{"formula": "barium titanium tungsten oxide BaTiWO6", "sg": "No. 26", "xc": "HSE06 hybrid DFT", "calculated least direct gap [eV]": 3.48, "calculated band gap with spin-orbit coupling [eV]": 3.11}
{"formula": "sodium tantalum selenide NaTaSe2", "sg": "No. 194", "xc": "r2SCAN meta-GGA", "shear modulus [GPa]": 47, "Young's modulus [GPa]": 116}
{"formula": "monoclinic gallium monotelluride", "sg": "No. 12", "xc": "HSE06 hybrid DFT", "calculated band gap [eV]": 1.68, "experiment": "band gap = 1.8 eV (layered, 0 K)"}
{"formula": "tungsten copper aluminum silicide W2CuAl4Si", "sg": "No. 25", "xc": "r2SCAN meta-GGA", "density [g/cm³]": 8.32, "cohesive energy [eV/atom]": 4.98, "states at Fermi level [per eV per atom]": 0.242}
{"formula": "scandium titanium nitride ScTiN2", "sg": "No. 141", "xc": "r2SCAN meta-GGA", "bulk modulus [GPa]": 252}
{"formula": "titanium beryllium silicide Ti4Be5Si3", "sg": "No. 38", "xc": "r2SCAN meta-GGA", "volume [Å³/atom]": 11.7}
{"formula": "lanthanum actinium aluminum oxide LaAcAl2O6", "sg": "No. 225", "case": "temperature: 300", "xc": "r2SCAN meta-GGA", "lattice thermal conductivity along c at 300 K by the Boltzmann equation in r2SCAN [W/(m K)]": 8.87}
{"formula": "ordered ZnSe0.25S0.75", "sg": "No. 38", "xc": "r2SCAN meta-GGA", "net magnetic moment [μB/atom]": 0.00}
{"formula": "scandium titanium nitride Sc2TiN3", "sg": "No. 139", "case": "double counting: following, bands: r2scan, kelvin: 600, wavelength: 633", "xc": "r2SCAN+DMFT at 600 K with no U on the anions", "paramagnet's gap in DMFT's optics [eV]": 0.0, "reflectance at 633 nm by DMFT [%]": 10, "absorption coefficient at 633 nm by DMFT [per μm]": 10.5, "weight of the conductivity under 0.5 eV by DMFT, as a share of the bands' [%]": 97, "solar absorptance of a metal's flat surface by DMFT [%]": 54, "daylight transmittance of a 10 nm film by DMFT [%]": 73}
{"formula": "Ag2AuGe2Si3P6", "sg": "No. 8", "xc": "HSE06 hybrid DFT", "calculated band gap [eV]": 0.80}
{"formula": "Zr5C4Cl2", "sg": "No. 164", "xc": "r2SCAN meta-GGA", "width of the hyperbolic range of photon energy [eV]": 0.00, "chroma C*": 14, "lightness L*": 63, "redness a*": -11, "yellowness b*": -8, "least plasma energy over polarisations [eV]": 0.99}
{"formula": "Cs2MgCdAu2Te4", "sg": "C222", "xc": "r2SCANh", "formation energy [eV/atom]": -0.86}
{"formula": "barium tin nitride BaSnN2", "sg": "No. 166", "xc": "r2SCAN+rVV10", "formation energy [eV/atom]": -0.31}
{"formula": "Ni(BrO3)2", "sg": "P3", "xc": "r2SCAN+U", "remark": "the magnetic order is undecided", "largest atomic moment [μB]": 1.72, "magnetisation [T]": 0.19, "lead of parallel spins over the best other order [meV per magnetic atom]": 0.0}
{"formula": "BaTe3O8", "sg": "No. 84", "case": "gap: G0W0", "xc": "the Bethe-Salpeter equation (on r2SCAN's bands, from G0W0's gap)", "calculated photon energy of the first bright exciton (counted from G0W0's gap) [eV]": 4.23}
{"formula": "ordered Sc0.25Al0.75N", "sg": "No. 156", "xc": "r2SCAN meta-GGA", "calculated band gap [eV]": 3.81}